Simulation summary

formula; symmetry; case; theory; calculated maximum gap around the Fermi energy [eV]; calculated HOMO-LUMO gap [eV]; observed
orthorhombic AsS (arsenic(II) sulfide); P212121, orthorhombic; Se_S (site 1 of 2), 1 in 16; HISS; 2.677; 2.677; undoped AsS (realgar, P21/c): band gap 2.5 eV
Bi1 Si1 Te3; -; isolated sheet; HISS; 2.323; 2.323; -
cubic potassium tantalum oxide; -; H_O, 1 in 24; HSE; 3.491; 0.000; undoped KTaO3 (perovskite, cubic, Pm-3m): band gap 3.62 eV (286 K, second of two analyses, Faraday effect)
ilmenite cadmium metastannate; R-3, rhombohedral; Sc_Sn, 1 in 8; GGA-PBEsol; 1.269; 0.000; undoped CdSnO3 (ilmenite, R-3): band gap 3.07 eV